DFT results

formula & system & method & remark & result \\
\hline
decomposition CH$_{2}$C(O)CHC(CH$_{2}$)O* → CH$_{2}$CCHC(CH$_{2}$)O* + O* over Si-terminated PtSi(011), indexed with b < a < c & - & harmonic transition-state theory on RPBE//rev-vdW-DF2 & the surface itself rearranges; the barrier may be too low, as DFT didn't follow the whole path & log10 of the reverse rate constant in s⁻¹ at 300 °C, per site at unit coverages 4.4 \\
H-transfer step from adsorbed CH$_{2}$F$_{2}$ to the Ir(211) surface, CH$_{2}$F$_{2}$* → CHF$_{2}$* + H* & - & harmonic transition-state theory on RPBE//rev-vdW-DF2 & - & log10 of the reverse rate constant in s⁻¹ at 300 °C, per site at unit coverages 2.9; log10 of the reactive sticking coefficient at 300 °C -7.6 \\
the reaction AlH(CH3)2* + RuCl4* → AlH(CH3)2Cl* + RuCl3* on Al-terminated RuAl(100) & - & harmonic transition-state theory on r2SCAN+rVV10//rev-vdW-DF2 & the same calculation in rev-vdW-DF2 missed its lab check on barriers; a bond is so stretched that an adsorbate may be little more than its pieces & log10 of the reverse rate constant in s⁻¹ at 300 °C, per site at unit coverages 6.6 \\
bond-breaking step that turns adsorbed AlHCl into adsorbed AlCl plus hydrogen adatom on Al/Co-terminated CoAl(110) & - & harmonic transition-state theory on rev-vdW-DF2 & this method missed its lab check on barriers & log10 of the reverse rate constant in s⁻¹ at 300 °C, per site at unit coverages 11.6 \\
reaction Ru(acac)2(CO)2* → Ru(CH3C(O)CHC(CH2)O)(acac)(CO)2* + H* on Ru(0001) precovered with 15.7 Si per nm² & 1.59 nm² cell, acac: acetylacetonate & harmonic transition-state theory on rev-vdW-DF2 & this method missed its lab check on clean surfaces' barriers; an adsorbed state may be short-lived; the search may have missed a lower arrangement of the layer; the barrier may be too low, as DFT didn't follow the whole path & log10 of the reverse rate constant in s⁻¹ at 300 °C, per site at unit coverages -10.1 \\
cyclo[CCCHCHCH]* to CCHCHCHC* over Si-terminated TaSi$_{2}$(10$\bar{1}$2) & - & harmonic transition-state theory on rev-vdW-DF2 & this method missed its lab check on barriers & log10 of the reverse rate constant in s⁻¹ at 300 °C 3.8 \\
the reaction MoO2(acac)2* + O* → MoO2(CH3C(O)CC(CH3)O)(acac)* + OH* on Mo(110) & acac: acetylacetonate & harmonic transition-state theory on RPBE//rev-vdW-DF2 & close to its periodic image, so may depend on the cell's size & log10 of the reverse rate constant in s⁻¹ at 300 °C, per site at unit coverages 13.1 \\
the reaction Al(CH3)3I* → Al(CH3)2I* + CH3* on Al-terminated Al3Ti(110) & - & harmonic transition-state theory on rev-vdW-DF2 & this method missed its lab check on barriers; an adsorbate has partly split; only an estimate, as no saddle converged & log10 of the reverse rate constant in s⁻¹ at 300 °C, per site at unit coverages 6.1 \\
reaction Al(CH3CH(CH2)CH3)(acac)* → Al(acac)* + CH3CH(CH2)CH3* on Al-terminated θ-CuAl2(001) & acac: acetylacetonate & harmonic transition-state theory on r2SCAN+rVV10//rev-vdW-DF2 & the same calculation in rev-vdW-DF2 missed its lab check on barriers; the surface itself rearranges & log10 of the reverse rate constant in s⁻¹ at 300 °C, per site at unit coverages 8.9 \\
the reaction SiH2SiH2* → 2 SiH2* on Ru/Si-terminated CsCl-type RuSi(110) & - & harmonic transition-state theory on rev-vdW-DF2 & this method missed its lab check on barriers & log10 of the reverse rate constant in s⁻¹ at 300 °C, per site at unit coverages 8.8 \\
the reaction Si2Cl6* → SiCl2SiCl3* + Cl* on Co/Si-terminated CoSi(100) & - & harmonic transition-state theory on RPBE//rev-vdW-DF2 & an adsorbate has partly split & log10 of the reverse rate constant in s⁻¹ at 300 °C, per site at unit coverages 4.5 \\
bond-breaking step that turns adsorbed AlH(CH$_{3}$)F into adsorbed Al(CH$_{3}$)F plus hydrogen adatom on Al/Ir-terminated IrAl(110) & - & harmonic transition-state theory on optB88-vdW//rev-vdW-DF2 & the same calculation in rev-vdW-DF2 missed its lab check on barriers; no saddle was found on the path & log10 of the reverse rate constant in s⁻¹ at 300 °C, per site at unit coverages 11.5; log10 of the reactive sticking coefficient at 300 °C 0.0 \\